First-principles data

monoclinic ordered WSe1.75Te0.25 in Cm, +2.4% biaxial strain in the (100) plane
functional: PBE+D3(BJ)
orientationally averaged effective hole mass (harmonic average): 0.772 mₑ
E_strained − E_unstrained: 15.22 meV atom⁻¹
mean in-plane stress σ∥ (positive = tensile): 4.845 GPa

TiGeO4 in Pmn21, on the lattice of SnGeO4
functional: PBE+U
orientationally averaged effective hole mass (harmonic average): 1.649 mₑ

trigonal Cd6S5Se in P3m1
functional: TASK
orientationally averaged effective hole mass (harmonic average): 0.517 mₑ

GaBP2 in P3m1
functional: LDA (VWN)
orientationally averaged effective hole mass (harmonic average): 0.314 mₑ

tetragonal Pb2ZrHfO6 in P4mm
functional: DFT (r2SCAN)
orientationally averaged effective hole mass (harmonic average): 0.597 mₑ

orthorhombic GeSi11 in Pmm2, +3% uniaxial strain along [010]
functional: optB88-vdW
orientationally averaged effective hole mass (harmonic average): 0.216 mₑ
E_strained − E_unstrained: 8.704 meV atom⁻¹
axial stress under uniaxial loading (tensile positive): 4.432 GPa

AlB3N4 in Amm2, at 0.5 GPa
functional: DFT-LDA
remark: doubtful
orientationally averaged effective hole mass (harmonic average): 1.319 mₑ

cubic Pb2HfSnO6 in Fm-3m
functional: SCAN
remark: doubtful
orientationally averaged effective hole mass (harmonic average): 0.802 mₑ

monoclinic LaLuNb2O8 in C2
functional: DFT (PBEsol)
remark: doubtful
orientationally averaged effective hole mass (harmonic average): 1.665 mₑ

trigonal ordered CdSe0.25Te0.75 in P3m1, +1% biaxial strain in the (0001) plane
functional: DFT (PBE)
orientationally averaged effective hole mass (harmonic average): 0.123 mₑ
E_strained − E_unstrained: 1.417 meV atom⁻¹
mean in-plane stress σ∥ (positive = tensile): 0.638 GPa

AuLiBrI in P3m1
functional: PBE+D3
orientationally averaged effective hole mass (harmonic average): 0.797 mₑ

trigonal Mg2Pb2Se3Te in P3m1
functional: DFT (PBE)
orientationally averaged effective hole mass (harmonic average): 1.035 mₑ

tetragonal PbCdGeSe4 in I-4
functional: DFT (PBEsol)
orientationally averaged effective hole mass (harmonic average): 0.670 mₑ

CsNaF2 in P4/mmm
functional: PBE+D3
remark: doubtful
orientationally averaged effective hole mass (harmonic average): 1.450 mₑ

HfSn2S2Se4 in P3m1
functional: DFT-LDA
orientationally averaged effective hole mass (harmonic average): 0.268 mₑ

Cs2PtC2 in P-3m1, +4.5% uniaxial strain along [0001], other dimensions held
functional: SCAN
remark: doubtful
orientationally averaged effective hole mass (harmonic average): 0.503 mₑ